Computed values

* Tl3YCl6 in C2, #5: r2SCAN+rVV10 shifted to the HSE06 gap index of refraction at 589 nm for light polarized perpendicular to the ab-plane 1.86, real part of the refractive index for E ∥ b at 589 nm 1.92, refractive index along the a axis at 589 nm 1.92
* Rb3Ca2Cl2F5 in I4/mmm: r2SCAN shifted to the HSE06 gap refractive index for 589 nm light polarised normal to the c axis 1.52, refractive index along the c axis at 589 nm 1.53
* RbPaTe3 in P63/mmc, #194: r2SCAN shifted to the HSE06 gap+SOC refractive index for 589 nm light polarised normal to the c axis 2.66, refractive index along the c axis at 589 nm 2.76
* NaEr(PO4)F in C2/m, #12: r2SCAN shifted to the HSE06 gap refractive index at 589 nm in a direction 47° from the a axis 1.64, real part of the refractive index for E ∥ b at 589 nm 1.65, refractive index at 589 nm at 31° to the c axis 1.67
* KAlSn2F8 in P-1, #2: r2SCAN shifted to the HSE06 gap n (λ = 589 nm, E at 26° to b) 1.60, refractive index at 589 nm in a direction 10° from the a axis 1.64, refractive index at 589 nm at 36° to the c axis 1.65
* Tl3Mn2Br3Cl4 in Immm, #71: r2SCAN+U+rVV10 shifted to the HSE06 gap refractive index along the a axis at 589 nm 2.08, real part of the refractive index for E ∥ b at 589 nm 2.06, refractive index along the c axis at 589 nm 2.10
* Ca3Zr2SnN6 in C2/m, #12: r2SCAN shifted to the HSE06 gap index of refraction at 589 nm for light polarized perpendicular to the ab-plane 2.72, real part of the refractive index for E ∥ b at 589 nm 2.99, refractive index along the a axis at 589 nm 2.99
* α-BaHf(PO4)2: r2SCAN shifted to the HSE06 gap real part of the refractive index for E ∥ b at 589 nm 1.66, refractive index at 589 nm in a direction 29° from the a axis 1.67, refractive index at 589 nm at 32° to the c axis 1.70